Calculated properties

When zinc in an interstitial position in periclase (magnesium oxide) (charge-neutral) is calculated with HSE, the distance from Zn to O (the 3 nearest O) is 1.96 Å, the stretching force constant between Zn and O (the 3 nearest O) is 8.8 eV/Å², the distance from Zn to Mg (the nearest Mg) is 2.10 Å and the stretching force constant between Zn and Mg (the nearest Mg) is 15.5 eV/Å².